DFT results

Compound; Case; Functional; Remark; Largest absolute ⁷¹Ga NQCC (C_Q) across 5 sites where that atom is Ga [MHz]; Site-to-site variation (1σ) in the magnitude of the ⁷¹Ga nuclear quadrupole coupling constant C_Q among 5 gallium sites [MHz]
amorphous In-Ga-Zn oxide (In:Ga:Zn = 1:2:1); metal atom (of those within 4 Å) whose 1s level changes most at interstitial H (charge +1); HSE06 on r²SCAN geometries; "such values missed their lab check; a learned potential made the glass; some sites include a lasting rearrangement of the glass"; 23.6; 4.6